Computed values

[r²SCAN] Fe6GeSi (space group P4/mmm, no. 123): m(Ge) = -0.07 μB, m(Si) = -0.09 μB
[r2SCAN+U+rVV10] CsHg2MnI8 (space group P-1): m(Mn) = 4.44 μB
[r2SCAN+U] Ca2Co3O8 (space group P63mc): m(Co) = 0.86 μB
[r2SCAN+U+rVV10] Na2TlTiBr6 (space group P1): m(Ti) = 0.89 μB
[r2SCAN+rVV10] PtVSe4 (space group Cm, no. 8): m(V) = 1.21 μB
[r²SCAN] Na3CeSc2S6 (space group C2/m, no. 12): m(Ce) = 0.98 μB
[r²SCAN] FeNiRhCu (space group F-43m): m(Fe) = 3.25 μB, m(Ni) = 0.81 μB, m(Rh) = 0.64 μB
[r2SCAN+U] Cs2UBr2Cl4 (space group I4/mmm, no. 139): m(U) = 1.86 μB
[r²SCAN] CeCrOS2 (space group C2/m, no. 12): m(Ce) = 0.86 μB
[r2SCAN+U+rVV10] SrCa2MnCl8 (space group P2/m, no. 10): m(Mn) = 4.51 μB
[r²SCAN] K3Pu2TiS6 (space group C2/m, no. 12): m(Pu) = 4.73 μB, m(Ti) = 0.84 μB
[r²SCAN] Na2CrZr2S6 (space group C2/m, no. 12): m(Cr) = 2.62 μB, m(Zr) = -0.18 μB
[r2SCAN+rVV10] BiMnIn2Se6 (space group C2/c, no. 15): m(Mn) = 3.92 μB
[r2SCAN+U+rVV10] Rb3CrCl6 (space group R-3c, no. 167): m(Cr) = 2.76 μB
[r2SCAN+rVV10] Y8PdS3 (space group P63mc, no. 186): m(Pd) = 0.04 μB
[r²SCAN] CrTiS3 (space group R-3): m(Cr) = 2.91 μB, m(Ti) = 0.67 μB, m(S) = -0.06 μB
[r²SCAN] K5Np3O12 (space group P-62m, no. 189): m(Np) = 0.60 μB
[r2SCAN+U] Ag7CoF12 (space group P-1): m(Co) = 3.07 μB
[r2SCAN+rVV10] Tl2HgNpBr8 (space group P2/m, no. 10): m(Np) = 2.97 μB
[r²SCAN] ScNiPt4Ga2 (space group P4/mmm, no. 123): m(Ni) = 0.34 μB
[r²SCAN] MnRh2Ir8 (space group C2/m, no. 12): m(Mn) = 3.43 μB, m(Rh) = -0.18 μB
[r²SCAN] Am6HfO12 (space group R-3): m(Am) = 5.12 μB
[r²SCAN] MnCoAlSi (space group Pmmm, no. 47): m(Mn) = 1.37 μB, m(Co) = -0.69 μB, m(Si) = -0.04 μB
[r²SCAN] PuNi (space group Cmcm, no. 63): m(Pu) = 4.84 μB, m(Ni) = -0.18 μB